First-principles data

- CdSiS3 (R-3, rhombohedral): GW (G₀W₀@r2SCAN) calculated band gap E_g 2.51 eV
- B2PSb (R3m, rhombohedral): evGW0@r2SCAN calculated band gap E_g 0.96 eV